DFT results

rhombohedral InAu3Sc4 (No. 166), (11-20) surface, 7.2 Å film | SOGGA (remark: doubtful: it includes the strain energy of another functional's geometry) | surface formation energy 1.29 J/m²
orthorhombic Ni3Sr2 (No. 71), (100) surface, 4.2 Å film | DFT (PBEsol) | surface formation energy 0.97 J/m²
orthorhombic AgCaGe2 (No. 62), (010) surface, 10.8 Å film | MACE-MPA-0 (machine-learned potential) | surface formation energy 0.77 J/m²
hexagonal In2AuLa3Mg3 (No. 189), (10-10) surface, 19.9 Å film | DFT (PBEsol) | surface formation energy 1.09 J/m²